{"compound": "La4GeS3", "space_group": "I4/mmm", "method": "r²SCAN+rVV10", "abs. cross section per particle volume (small sphere in water, 400–700 nm) [μm²/μm³]": 21, "abs. cross section per particle volume (small sphere in water, 700–1350 nm) [μm²/μm³]": 16}
{"compound": "Gd3Ba3NaSi6O20", "space_group": "Ama2, #40", "method": "r²SCAN", "n(Ba 5p) per atom summed over filled states": 5.9, "occupied Ba 5p band centre relative to the VBM [eV]": -10.03, "n(Gd 5d) per atom summed over filled states": 1.1, "occupied Gd 5d band centre relative to the VBM [eV]": -2.42, "n(Gd 4f) per atom summed over filled states": 7.1, "occupied Gd 4f band centre relative to the VBM [eV]": -1.79}
{"compound": "Pt8Pd", "space_group": "I4/mmm, #139", "method": "HSE", "computed energy gap [eV]": 0.00}
{"compound": "Na3CmF8", "space_group": "I4/mmm, #139", "method": "r²SCAN", "real permittivity ε′ at 633 nm": 2.5, "ε″(633 nm)": 0.71}
{"compound": "PdRbF4", "space_group": "C2/c, #15", "method": "r²SCAN", "effective mass of holes in the b direction [mₑ]": 1.4, "hole mass parallel to the c-axis [mₑ]": 2.3, "effective mass of holes normal to the (100) plane [mₑ]": 39}
{"compound": "LiAc3B2O8", "space_group": "P-3m1", "method": "HSE", "computed energy gap [eV]": 5.86}
{"compound": "CaN2H14B2", "space_group": "Pbcn, #60", "method": "r²SCAN+rVV10", "average volume per atom [Å^3/atom]": 8.2}
{"compound": "IrHg2F6", "space_group": "P42/mnm, #136", "method": "HSE", "maximum absolute local magnetic moment on Ir (atomic-sphere integration) [μ_B]": 0.53}
{"compound": "NiAsP", "space_group": "Pmn21, #31", "method": "r²SCAN", "DOS at the Fermi level [per eV per atom]": 0.31}
{"compound": "PaMn2Tl3Te6", "space_group": "C2/m, #12", "method": "r²SCAN+rVV10", "hole effective mass perpendicular to the ab plane [mₑ]": 0.30, "mh* (∥ a) [mₑ]": 1.2, "effective mass of holes in the b direction [mₑ]": 1.2}
{"compound": "NiK2Cl5", "space_group": "I4mm, #107", "method": "r²SCAN+U+rVV10", "average Bader volume of K [Å3]": 21.1, "average Bader volume of Ni [Å3]": 10.7, "average Bader volume of Cl [Å3]": 29.8}
{"compound": "Zr3Pt3Sb4", "space_group": "I-43d", "method": "r²SCAN", "ΔE_hull [meV/atom]": 64, "E_coh per atom [eV/atom]": 5.34, "calculated density [g/cc]": 10.61, "formation energy per atom including spin-orbit coupling [eV/atom]": -0.893}